isolated neutral Fe–Au atom pair, lowest state found, head-on (180° c.m. scattering), c.m. energies by scalar-relativistic Hartree-Fock (remark: not checked against measurements) → distance of closest approach (at 1 eV) 2.027 Å, distance of closest approach (at 3 eV) 1.891 Å, distance of closest approach (at 10 eV) 1.661 Å, distance of closest approach (at 30 eV) 1.413 Å, distance of closest approach (at 100 eV) 1.113 Å, distance of closest approach (at 300 eV) 0.871 Å
Σ39 (111) twist grain boundary in fcc Cu by DFT-PBEsol (remark: not checked against measurements) → work of separation 2.87 J/m²
amorphous indium gallium zinc oxide with an atomic ratio of In:Ga:Zn = 1:3:6, O atom (bonded to 2 Ga and 1 Zn; to 3 Ga and 1 Zn without the defect; 2.46 Å from the defect) at an O vacancy holding one H (charge -1; as H on metal; the missing O was bonded to 2 Ga and 1 Zn; nearest metals Ga at 1.8 Å, Zn at 2.0 Å, Ga at 2.4 Å, Zn at 2.5 Å and Zn at 3.1 Å) by LAK on r2SCAN geometries (remark: such values missed their lab check; a learned potential made the glass; it may ionize in a larger cell; metals trap two of the electrons, and in HSE06 such forms are almost never as stable as charge +1; the sign means little, as η is near 1) → quadrupole coupling C_Q of ¹⁷O -2.72 MHz
methylated amorphous SiO2 (a model of SiOCH), with 2.8 Si-CH3 and 1.4 OH per nm², carrying the product of O-H* + Ru(dmbd)(CO)3 → O-Ru(CO)3(dmbd·H)*, reaction Ru(CO)3(dmbd·H)* + H2 → RuH(CO)3* + dmbd·H2, 1.45 nm² periodic slab, gas held at 10 Pa by transition-state theory on ωB97M-V//r2SCAN+rVV10 (remark: not checked against measurements; a higher saddle may lie on the way; one patch of a glass that a learned potential made; the slab may have a lower form) → Arrhenius activation energy of the reaction from the adsorbed state (250 °C) 1.04 eV, log10 of the rate constant of the reaction from the adsorbed state in s⁻¹ (250 °C) 1.4, log10 of the reverse rate constant in s⁻¹ (250 °C) 3.5, log10 of the reaction probability per collision (250 °C) -11.3
Ge (Fd-3m), lattice Ge atom given an initial recoil energy, single 20.6 eV recoil along [-1 0.19 0] in a 144-atom cell at 0 K, 4-fold Ge coordination, launched 47° from the vector to a bonded neighbour, initial line of flight passing 1.5 Å from the Ge atom 4.5 Å ahead by RPBE on r2SCAN geometries (remark: not checked against measurements) → potential energy over the perfect crystal's (at the trajectory's highest frame) 15.24 eV
an O vacancy in amorphous In-Ga oxide (In:Ga = 1:1), 180-atom sample no. 3 by DFT (r2SCAN) (remark: a learned potential made the glass; not checked against measurements) → mean energy over all O sites, relative to the most stable form found (charge +2, each only locally relaxed) 1.82 eV, standard deviation of the energy over all O sites (charge +2, each only locally relaxed) 0.83 eV
transition state (TS) of SiCl3(CH2CH2CH3)(g) + Si(NH2)(OSiH3)3(g) → SiCl2(NH2)(CH2CH2CH3)(g) + SiCl(OSiH3)3(g), singlet path, step 2 of 2; second reactant: a molecular model of an amino group on oxide; surface modeled: silicon oxynitride by ωB97X-D3(BJ) → Si-Cl distance (bond that the reaction forms) 2.67 Å, Si-Cl Mayer bond order (bond that the reaction forms) 0.41
4H-SiC (P63mc) with B on 1.56% of the Si sites (7.6×10²⁰ cm⁻³), periodic array of neutral dopants, site beside 4 C (hexagonal), at the undoped r2SCAN lattice, site symmetry 3m, no spin-orbit coupling by DFT (r2SCAN) (remark: not checked against measurements) → calculated band gap of the undoped host 2.605 eV
amorphous indium gallium zinc oxide with an atomic ratio of In:Ga:Zn = 10:1:1, Zn atom (neighbours O at 1.95, 1.98, 2.00 and 2.08 Å; H at 1.75 Å; nearest metal In at 3.07 Å; 1.75 Å from the defect) at interstitial H (charge 0; as H on metal; nearest metals Zn at 1.7 Å, In at 2.2 Å, In at 2.8 Å, In at 3.0 Å and Ga at 3.2 Å) by HSE06 on r2SCAN geometries (remark: a learned potential made the glass; the structure isn't a minimum in HSE06; this form is never the stable one in HSE06) → net s spin on the atom (in its PAW sphere) -0.008 electrons, net p spin on the atom (in its PAW sphere) 0.004 electrons, net d spin on the atom (in its PAW sphere) 0.064 electrons
ZnInGaO4 (R3m), Ag at an interstitial site, at the chemical-potential limit giving the lowest formation energy, Δμ(Ag) = 0 eV (elemental reference) by r2SCAN with HSE06 band edges (remark: a lower state may be missing; an unsure finite-size correction; not checked against measurements) → formation energy with Fermi level at valence band top (charge +3) -0.11 eV
amorphous In-Ga-O with In:Ga = 1:5, Ga atom (bonded to 4 O; 3.18 Å from the defect) at interstitial H (charge -1; as H on metal; nearest metals Ga at 1.5 Å, Ga at 2.5 Å, In at 2.5 Å, Ga at 3.0 Å and Ga at 3.2 Å) by DFT (r2SCAN) (remark: not checked against measurements; a learned potential made the glass; usually not the lowest form at this charge; includes a lasting rearrangement of the glass; without the cell's charged background, about 0.2 eV higher per unit of positive charge; with the core hole its sign may differ) → initial-state Ga 1s binding-energy shift (relative to its element's mean in the defect-free film) 0.22 eV, initial-state Ga 1s binding-energy shift (relative to the same atom without the defect) 0.01 eV
polar o-phase (Pca21) HfO2 (111) film with 8 layers of metal ions and vacuum on both sides, polarization along c, per 45 Å² cell: 4 H2O on each side, 1 H⁺ removed from the positive side and added to the negative side by r2SCAN+rVV10 (remark: not checked against measurements) → mean bond length in cation layer 7 (counted from the polarization's positive face) 2.130 Å, mean bond length in cation layer 8 (counted from the polarization's positive face) 2.131 Å
isolated neutral Ne–I atom pair, lowest state found, head-on (180° c.m. scattering), c.m. energies by scalar-relativistic LDA (remark: not checked against measurements) → distance of closest approach (at 1000 eV) 0.504 Å, distance of closest approach (at 3000 eV) 0.335 Å
β-Si3N4 (P63/m), vacancy of N next to a vacancy of Si, charge 0, spin 1/2, on the N site with 3 Si at a mean 1.73 Å, about Cs symmetry, nucleus: Si with 4 N at 1.71 to 1.75 Å, 1.71 Å from the atom with the most spin, mean of 2 alike by DD-PBE0 on HSE06 geometries → net spin on the atom (in its Voronoi cell) 0.004 electrons
HCN adsorbed on Al/Rh-terminated RhAl(110) by rev-vdW-DF2 → shortest bond from adsorbate C to surface Rh 2.18 Å, shortest bond from adsorbate C to surface Al 2.40 Å, shortest bond from adsorbate N to surface Al 1.90 Å, shortest bond from adsorbate N to surface Rh 2.23 Å, C-H bond length within the adsorbate 1.10 Å, C-N bond length within the adsorbate 1.29 Å
GaN (P6_3mc), wurtzite, equibiaxial tensile strain in the (11-20) plane, out-of-plane stress relaxed by HSE06 on r2SCAN geometries (remark: not checked against measurements; in r2SCAN an instability sets in before the peak) → ideal biaxial strength (estimated at r2SCAN's peak strain) 35.6 GPa
HfO2/SiO2 on a (110)-oriented silicon substrate, Si atom (bonded to 1 H at 1.49 Å and 3 Si at 2.33 to 2.35 Å; 0.7 Å into the Si from the Si/SiO2 interface at the channel's upper face) in a stack by PBEsol ΔSCF on HSE06 geometries (remark: atoms' shifts narrowly missed their lab check; one small model of the interface; the frozen core made Si's shifts 12% too large in test molecules) → core-level Si 2p binding-energy shift (relative to the mean line inside the Si) -0.04 eV, initial-state part of the Si 2p shift (relative to the mean line inside the Si) -0.35 eV, final-state (screening) part of the Si 2p shift (relative to the mean line inside the Si) 0.31 eV
wurtzite Ga0.75Sc0.25N doped with 16.7% Y on the cation sites, no applied stress, one SQS realization with cell contents Ga28Sc12Y8N48, uniformly poled (one domain) by DFT-PBEsol (remark: not checked against measurements) → piezoelectric constant e33 2.34 C/m², piezoelectric constant e31 -0.60 C/m², piezoelectric constant e15 -0.28 C/m², piezoelectric constant e31,f of a clamped film -2.18 C/m²
gas-phase reaction SiH3(OH) → SiH2 + H2O by CCSD(T)//PBE0-D3(BJ) (remark: not checked against measurements) → activation enthalpy at 298 K (one step) 334.5 kJ/mol
gas-phase oxidative-addition pathway from PtCl2(CO)2 + N2H4 to Pt(NH2)2Cl2(CO)2 by CCSD(T)//ωB97X-D3(BJ) (remark: the same calculation in ωB97M-V missed its lab check on transition metals' reaction enthalpies) → reaction enthalpy at 298 K 50.2 kJ/mol
monoclinic ZrO2 (P2_1/c), vacancy-vacancy pair (V_O–V_Zr), charge -3, spin 1/2, on the O site with 3 Zr at a mean 2.09 Å, about C1 symmetry, nucleus: O with 4 Zr at 2.16 to 2.28 Å, 2.25 Å from the atom with the most spin by DD-PBE0 on HSE06 geometries (remark: the sign means little, as η is near 1) → quadrupole coupling eQVzz/h of ¹⁷O -0.63 MHz
W (110), bare, reaction Mo(PhEt)2 → C16H19Mo* + H* (by C-H scission; Mo(PhEt)2 = bis(ethylbenzene)molybdenum) at a full inhibitor layer of butylphosphonic acid (bound by BuPO3H2 → PC4H10O3* + ½ H2; 5.4 per nm²), less one molecule per cell,, 1.48 nm² periodic slab model by optB88-vdW//r2SCAN+rVV10 (remark: not checked against measurements; the reference layer relaxed to a lower form) → reaction energy (from the separated reactants to the adsorbed products) 1.24 eV
WO3 (P2_1/c), Si at an interstitial site by DFT (r2SCAN) → Bader charge of the Si atom (defect charge +4) 3.30 e
polar dissociation of an isolated RhH(PF3)3 molecule to Rh(PF3)3⁺ and H⁻ by electron impact by PBE0-D3(BJ)//ωB97X-D3(BJ) (remark: not checked against measurements) → thermochemical threshold energy at 0 K 9.82 eV
the gas-phase dissociative ionization e⁻ + BMe3(NH3) → BMe3⁺ + NH3 + 2 e⁻ by CCSD(T)//ωB97X-D3(BJ) (remark: not checked against measurements) → thermochemical threshold energy at 0 K 10.52 eV
c-BN, diffusion of interstitial Na, path: the lowest for long-range travel, charge +1 by hybrid DFT (HSE06) (remark: not checked against measurements) → migration barrier 1.96 eV, migration volume (positive if pressure raises the barrier) 3.5 Å³, slope of the migration barrier with tensile biaxial strain in the (001) plane -138 meV/%, slope of the migration barrier with tensile strain under uniaxial stress along [110] (minimum over orientations) -214 meV/%, slope of the migration barrier with tensile strain under uniaxial stress along [110] (maximum over orientations) 76 meV/%
beta-Ga2O3 (C2/m), S on O's site, charge 0, on the O site with 3 Ga at 1.84 to 1.94 Å, atom: O with 3 Ga at 1.85 to 1.95 Å, 2.8 Å from the defect by r2SCAN ΔSCF (remark: such values missed their lab check) → core-level O 1s binding-energy shift (relative to the same site in the perfect crystal) -0.18 eV, core-level O 1s binding-energy shift (relative to the mean over O's sites in the perfect crystal) -0.40 eV, initial-state part of the O 1s shift (relative to the same site in the perfect crystal) -0.14 eV, final-state (screening) part of the O 1s shift (relative to the same site in the perfect crystal) -0.04 eV
interstitial O atom at the 48.9° asymmetric Σ51 grain boundary (1 -4 0)/(-10 -2 7) of bcc Mo, ML-potential energy ranking 89 of 121 (1 = lowest energy), solute loading 0.81 atoms per nm² by DFT (r2SCAN) (remark: not checked against measurements) → segregation energy from its most stable site in bulk Mo (negative if bound) -0.91 eV
formation of the [Si(H2SiO4)(OH)3]⁻ anion by H⁺ release from aqueous [Si(H3SiO4)(OH)3], ligand, in any protonation state: silicate by DLPNO-CCSD(T)/CBS//B3LYP-D4 plus ωB97M-V/SMD solvation with no outer waters and a literature proton hydration energy (remark: the same calculation in ωB97M-V/SMD missed its lab check; the method's mean absolute error on like measurements is 4.4 log units) → pKa at 25 °C 12.1
pyrrole adsorbed on bare RuO2(110), undissociated, 0.85 molecules/nm² by r2SCAN+rVV10 (remark: the slab's magnetism is unchecked; the slab's magnetism is probably much exaggerated) → shortest bond from adsorbate C to surface Ru 2.32 Å, shortest bond from adsorbate N to surface Ru 2.27 Å, shortest bond from adsorbate C to surface O 1.38 Å, largest change in C-C bond length on adsorption 0.237 Å, largest change in C-N bond length on adsorption 0.182 Å, largest change in C-H bond length on adsorption 0.019 Å
amorphous indium gallium zinc oxide with an atomic ratio of In:Ga:Zn = 5:1:3, H atom (neighbours In at 1.87 Å (which has 4 O), In at 1.96 Å (4 O); nearest O at 2.71 and 2.84 Å) at an O vacancy holding two H (charge +2; as one H on metal and a hydroxyl; the missing O was bonded to 3 In and 1 Zn; nearest metals In at 2.1 Å, In at 2.1 Å, In at 2.6 Å, Zn at 2.7 Å and In at 3.6 Å) by LAK on r2SCAN geometries (remark: such values missed their lab check, which had only other elements; a learned potential made the glass; includes a lasting rearrangement of the glass) → quadrupole coupling C_Q of ²H 0.066 MHz, field-gradient asymmetry η 0.04
amorphous Ga-Zn oxide (Ga:Zn = 1:2), Zn atom (bonded to 4 O; 3.41 Å from the defect) at an O vacancy (charge +2; the missing O was bonded to 4 Zn; nearest metals Zn at 2.1 Å, Zn at 2.4 Å, Zn at 2.5 Å, Zn at 2.9 Å and Ga at 3.0 Å) by LAK on r2SCAN geometries (remark: such values missed their lab check; a learned potential made the glass; includes a lasting rearrangement of the glass) → quadrupole coupling C_Q of ⁶⁷Zn 18.5 MHz